DFT results

We ran r2SCAN+rVV10 on BN (P3m1) and found that its density is 3.51 g cm⁻³, its decomposition energy (negative if stable) is 30 meV/atom and its cohesive energy is 6.93 eV per atom. Experiment gives BN (phase not stated) a density of 2.3 g/cm³ (pyrolytic) and a cohesive energy of 6.68 eV per atom (tetrahedrally bonded form).

When cubic RuTe2 is calculated with r2SCAN+rVV10, the magnetic moment is 0.00 μB/atom.

We ran r2SCAN+U on Ag3VO4 (No. 218) and found that its formation energy is -1.18 eV per atom.

We ran G0W0 from r2SCAN (with r2SCAN's spin-orbit coupling added) on CdZnBe2Te4 (No. 82) and found that its minimum vertical band gap from one-shot GW with spin-orbit coupling is 2.97 eV and its calculated energy difference between the lowest direct and fundamental quasiparticle gaps (G₀W₀ including spin–orbit coupling) is 0.06 eV.